Computed values

Compound; Symmetry; Functional; Remark; Mean electron effective mass [electron masses]
YScInN3; P3m1; WC; -; 0.45
rhombohedral RbOsF6; No. 166; DFT-PBEsol; -; 5.26
monoclinic Ba3Sr3S2Se4; No. 5; hybrid DFT (HSE06); doubtful; 0.41
AgHg2InSe2S2; Cm; HISS+SOC; -; 0.10